Calculated properties

## amorphous In-Ga-Zn-O (In:Ga:Zn = 3:2:1), mean spectrum of 8 random O atoms, defect-free, melt-quenched sample 5, broadened by 1 eV, energy scale aligned to the experimental peak of ZnO
r²SCAN with half a core hole results
remark: not checked against measurements; a learned potential made the glass
peak cross-section of the O K-edge absorption (1st of 3 peaks): 0.91 Mb
peak cross-section of the O K-edge absorption (2nd of 3 peaks): 0.97 Mb
peak cross-section of the O K-edge absorption (3rd of 3 peaks): 0.92 Mb

## C (Fd-3m), N on C's site next to S on C's site, charge +2, spin 1/2, about C3v symmetry, nucleus: C with 1 N at 1.49 Å and 3 C at 1.52 to 1.56 Å, 1.49 Å from the atom with the most spin, mean of 3 alike
DD-PBE0 on HSE06 geometries results
isotropic ¹³C hyperfine coupling a: -5.32 MHz
axial ¹³C hyperfine coupling b (A∥ = a + 2b): 1.10 MHz
net spin on the atom (in its Voronoi cell): -0.004 electrons

## Ga interstitial near the amorphous Al2O3/amorphous InGaZn4O7 interface, 4.7 Å into the amorphous Al2O3 from interface 1, bonded to 5 O at charge +3, bonded to 1 Al + 2 O at charge +1
HSE06 results
remark: one site in one model; one charge is only metastable; not converged with the cell's size; this method missed its lab check
transition level above valence band of amorphous Al2O3 (+3/+1): 2.98 eV
transition level below conduction band of amorphous Al2O3 (+3/+1): 2.46 eV

## O vacancy with 2 N in place of 2 O beside it near the interface of monoclinic HfO2(001) on amorphous SiO2, located in the monoclinic-phase HfO2, 0.7 Å off interface #1
HSE06 results
remark: one site in one model
net spin moment (charge state -1): 1 μB
largest Hirshfeld spin of one atom, on Hf (charge state -1): 0.36 μB

## clean β-Ga2O3 (010) surface, ordered monolayer of the carboxylic acid C13H26O2 (R-COOH → RCOO* + H*, R = dodecyl, H* on a surface anion), coverage 2.91 molecules nm⁻², 2 per surface cell
BEEF-vdW on rev-vdW-DF2 geometries results
remark: not checked against measurements; the uncoated surface has a lower, rebuilt form
reaction energy per molecule (from the uncoated surface and the gas, negative if favourable): -2.99 eV

## gas-phase DEA to WOCl4(py) forming WOCl3(py)⁻ + Cl, py: pyridine
ωB97M-V//ωB97X-D3(BJ) results
remark: not checked against measurements
thermochemical threshold energy at 0 K: 0.43 eV

## second transition state in the aqueous cleavage of the Si-O bond of Si(OH)3-OAs(OH)2 (a cluster model of arsenic-doped oxide) by F⁻ with NH4⁺, 3 further explicit waters, etchant at 1 mol/L, its parts already together, associative path; at this point: Si-O breaks
B3LYP-D4/C-PCM results
Si-O distance (bond to the leaving group): 2.265 Å
magnitude of the imaginary frequency: 190 cm-1

## amorphous In-Ga oxide (In:Ga = 3:1), O atom (neighbours In at 2.10 Å (which has 5 O), In at 2.13 Å (6 O), In at 2.14 Å (5 O); 2.3 Å from the defect) at interstitial H (charge -1; as H on metal; nearest metals Ga at 1.6 Å, In at 2.3 Å, In at 3.0 Å, Ga at 3.4 Å and In at 3.5 Å)
r2SCAN results
remark: not checked against measurements; a learned potential made the glass; usually not the lowest form at this charge; includes a lasting rearrangement of the glass; without the cell's charged background, about 0.2 eV higher per unit of positive charge; with the core hole its sign may differ
initial-state O 1s binding-energy shift (relative to its element's mean in the defect-free film): -0.77 eV
initial-state O 1s binding-energy shift (relative to the same atom without the defect): -0.73 eV

## 3R-MoS2 (R3m), Sr on Mo's site
HSE06 results
transition level above valence band (0/-1): 0.06 eV
transition level below conduction band (0/-1): 1.24 eV
transition level above valence band (-1/-2): 0.64 eV
transition level below conduction band (-1/-2): 0.66 eV

## the reaction SiCH3* → CH3* + Si* on Al/Cu-terminated θ-CuAl2(101)
harmonic transition-state theory on r²SCAN+rVV10//rev-vdW-DF2 results
remark: the same calculation in rev-vdW-DF2 missed its lab check on barriers
log10 of the forward rate constant in s⁻¹ (200 °C): 1.7
log10 of the forward rate constant in s⁻¹ (300 °C): 3.5
log10 of the forward rate constant in s⁻¹ (400 °C): 4.8
log10 of the backward rate constant in s⁻¹ (300 °C, per site at unit coverages): 2.8

## initially unpassivated 4H-SiC(11-20) with 3.7 nm⁻² adsorbed H, 1.07 nm² slab cell
r²SCAN+rVV10 results
mean Bader charge (added H bonded to 1 C): 0.04 e
mean H-C bond length (added H bonded to 1 C): 1.098 Å

## amorphous In-Ga-O with In:Ga = 2:1, In atom (bonded to 5 O; to 6 O without the defect; 3.97 Å from the defect) at an O vacancy holding one H (charge -1; as H on metal; the missing O was bonded to 2 In and 2 Ga; nearest metals In at 1.6 Å, In at 2.0 Å, Ga at 2.2 Å, Ga at 3.0 Å and Ga at 3.3 Å)
LAK on r²SCAN geometries results
remark: such values missed their lab check, which had only other elements; a learned potential made the glass; it may ionize in a larger cell; metals trap two of the electrons, and in HSE06 such forms are almost never as stable as charge +1; includes a lasting rearrangement of the glass
quadrupole coupling C_Q of ¹¹⁵In: 228 MHz